Calculated properties

formula & space group & theory & result \\
\hline
Mg3TiAu4 & Pmmm & DFT-r2SCAN & 3d-projected local density of states at the Fermi level per eV per titanium atom 1.17; 5d-projected local density of states at the Fermi level per eV per gold atom 0.064 \\
CsReCl4 & Ama2 & r2SCAN+rVV10 & ⟨q$_{Bader}$⟩(Cs) 0.88 e; ⟨q$_{Bader}$⟩(Re) 1.35 e; ⟨q$_{Bader}$⟩(Cl) -0.56 e \\
Ba4AsI2Cl & P2/m & r2SCAN+rVV10 & Cl quadrupolar coupling magnitude 1.76 MHz; highest NQR transition frequency for Cl 0.907 MHz \\
ScPd8In2 & C2/m & DFT-r2SCAN & L* value 79; a* value 2; b* value 1; metric chroma C*$_{ab}$ 2 \\